formula  space group  method  mean distance from the S site to its first shell of neighbours [Å]
C<sub>2</sub>H<sub>4</sub>N<sub>2</sub>S<sub>2</sub>  P2<sub>1</sub>/c  HSE06+D3  1.644
ZnCdS4  P21/c  DFT (PBEsol)  2.079
CsHS  P21/m  HSE06 hybrid DFT  1.343
Nb<sub>3</sub>VS<sub>10</sub>  Pm  r2SCAN+D3(BJ)  2.372
MgWS<sub>4</sub>  P2/c  r2SCAN meta-GGA  2.423